Calculated properties

Q: What does optB88-vdW give for monoclinic VHf3Se8 (space group C2/m) (remark: doubtful)?
A: The DOS within ~0.4 eV of EF is 0.448 states/eV per atom.

Q: What does DFT-PBEsol give for the (110) face of MgAgAs-type SnAuSc (film thickness 4.5 Å)?
A: The IP is 4.15 eV.

Q: What does DFT-PBE give for WN (space group P63mc) (remark: doubtful: it includes the strain energy of another functional's geometry)?
A: The formation energy from the elements is -0.04 eV per atom.
In the lab, WN (δ, WC-type, P-6m2) shows a formation enthalpy of -24.5 kJ/mol (298 K).

Task: estimate the DFT-PBEsol result for InGaAl2O6 (space group R3).
Answer: ε∞ (isotropic average) 3.994, n∞ (orientational average) 1.998 and double refraction (ne − no) -0.048

Task: estimate the revPBE+D3 result for the (10-10) face of hexagonal GaP (film thickness 10.1 Å).
Answer: IP 5.16 eV
When GaP (F-43m) is measured, the ionisation energy is 5.86 eV.

Task: estimate the DFT-r2SCAN result for orthorhombic OsB2 (space group Pmmn).
Answer: DOS within ~0.4 eV of EF 0.200 states/eV per atom

Q: What does DFT (LDA) give for the (0001) surface of ScInO3 (space group R-3) (4.8 Å film)?
A: The computed direct gap Eg,dir is 2.285 eV.

Task: estimate the DFT-PBE result for the (11-20) face of rhombohedral CsGeCl3 (film thickness 3.9 Å).
Answer: IP 5.88 eV

Q: What does DFT (LDA) give for the (100) face of monoclinic TiZrO4 (space group P21) (film thickness 14.5 Å)?
A: The surface energy per unit area is 1.58 J/m^2.

Q: What does HSE06@PBE give for SnGeSiN4 (space group Pm)?
A: The computed largest Eg near the Fermi energy is 2.841 eV and the computed energy gap between occupied and unoccupied states is 2.841 eV.

Q: What does HSE06@PBE give for the (001) surface of BaSiN2 (space group Cmce) (3.8 Å film)?
A: The electron affinity χ is 1.26 eV.

Q: What does DFT-PBE give for MgGeSi2N4 (space group I-4) (remark: doubtful: the cell and its end members may not have kept one structure)?
A: The energy of mixing ΔE_mix (reference states: MgSiN2 and GeSiN2, both in space group I-42d) is 39.03 meV atom⁻¹.

Q: What does r2SCAN+D3(BJ) give for As substituting for Si (AsSi) in rhombohedral SiC (space group R-3m) (1/14 substitution) (remark: doubtful: it includes the strain energy of another functional's geometry)?
A: The substitution energy is 1.92 eV.

Q: What does DFT-PBE give for the (001) surface of ScNbO4 (space group I41/a) (5.3 Å film)?
A: The surface energy per unit area is 0.56 J/m^2.

Task: estimate the DFT-PBEsol result for RuSe2 (space group Pa-3).
Answer: lattice parameter along the a axis 5.917 angstrom, volumetric mass density 8.305 g/cm^3, average distance from each atom to its closest neighbor 2.460 angstrom and average distance between Ru and its 6 nearest neighbours 2.460 angstrom
In experiments on it, a = 5.933 Å (pyrite) and the density is 8.25 g/cm³ (pyrite).

Task: estimate the MACE-MPA-0 (machine-learned potential) result for Li substituting for Be (LiBe) in tetragonal BeGeP2 (space group I-42d) (1/8 substitution).
Answer: substitution energy 0.58 eV

Q: What does PET-OMAD-S (machine-learned potential) give for the (110) face of orthorhombic Al2CuRu (space group Cmme) (film thickness 6.5 Å)?
A: The surface energy per unit area is 1.80 J/m^2.

Q: What does DFT-PBEsol give for monoclinic Sn2Ge3 (space group C2/m) (remark: doubtful)?
A: The DOS within ~0.2 eV of EF is 0.075 states/eV per atom.

Q: What does DFT-r2SCAN give for F substituting for O (FO) in scheelite HfGeO4 (1/16 substitution) (remark: doubtful: it includes the strain energy of another functional's geometry)?
A: The substitution energy is 1.77 eV.

Q: What does PET-OMAD-S (machine-learned potential) give for rhombohedral Pd4SeS7 (space group R3)?
A: The Debye temperature from elastic wave velocities is 218.6 K.

Q: What does MACE-MPA-0+D3(BJ) (machine-learned potential) give for a neutral Co-on-Ir antisite in IrCo3Si4 (space group R3) (32-atom cell, from the pure elements)?
A: The ΔEf is 0.02 eV.

Task: estimate the DFT-PBEsol result for baddeleyite-type TiO2 (space group P21/c).
Answer: computed largest Eg near the Fermi energy 2.286 eV and computed energy gap between occupied and unoccupied states 2.286 eV
As measured, TiO2 (anatase, I41/amd) has a band gap of 3.18 eV.

Q: What does DFT-PBE give for the (010) surface of CGeSi4 (space group Imm2) (5.4 Å film)?
A: The DOS within ~0.2 eV of EF is 0.454 states/eV per atom.

Q: What does DFT-r2SCAN give for a neutral vacancy on the W sublattice (VW) in orthorhombic Ta3W2 (space group Fmmm) (in the tantalum-rich limit, using a cell of 35 atoms)?
A: The ΔEf is 4.09 eV.

Q: What does SevenNet-l3i5 (machine-learned potential) give for the (010) face of orthorhombic WP2 (space group Cmc21) (film thickness 11.1 Å)?
A: The surface energy per unit area is 0.78 J/m^2.

Task: estimate the DFT-PBEsol result for a neutral H interstitial in hexagonal Gd2O3 (space group P-3m1) (30-atom cell).
Answer: net spin magnetization integrated over the cell 83 Bohr magnetons and highest spin magnetic moment among all atomic sites 6.722 Bohr magnetons

Q: What does DFT-PBE give for β-Ge3N4 (space group P63/m)?
A: The volume is 12.9 Å³ per atom.

Q: What does PET-OMat-S+D3(BJ) (machine-learned potential) give for Fe substituting for Al in In2AlGaSSe3 (space group P3m1) (1 in 4)?
A: The substitution energy is 1.61 eV.

Q: What does DFT-PBE give for triclinic GeC3Si16 (space group P1)?
A: The computed bandgap is 0.00 eV.

Task: estimate the DFT-PBE result for the (11-20) face of trigonal C2Si (space group P3m1) (film thickness 4.4 Å).
Answer: workfunction 4.94 eV

Task: estimate the DFT-PBEsol result for the (11-20) surface of InGaBP3 (space group P3m1) (5.6 Å film).
Answer: average distance from each atom to its closest neighbor 2.172 angstrom, distance between the top and bottom atomic planes of the slab 4.548 angstrom and shortest interatomic distance 1.915 angstrom

Task: estimate the DFT-PBEsol result for the (0001) face of rhombohedral Fe2O3 (space group R-3c) (film thickness 8.8 Å).
Answer: DOS within ~0.2 eV of EF 0.772 states/eV per atom and spin polarisation in the vicinity of the Fermi level -93.28 %